DFT results

[HISS] a Si vacancy near the interface of SiO2 on relaxed Si0.5Ge0.5(001), 0.8 Å into the Si0.5Ge0.5 from interface 2, at a site bonded to 1 Ge + 2 O + 1 Si (remark: one site in one model; the defect moves or rebonds away from this site; the same calculation in HSE06 missed its lab check): ε(0/-1) − E_VBM, Si0.5Ge0.5 = 0.42 eV, ε(-1/-2) − E_VBM, Si0.5Ge0.5 = 0.97 eV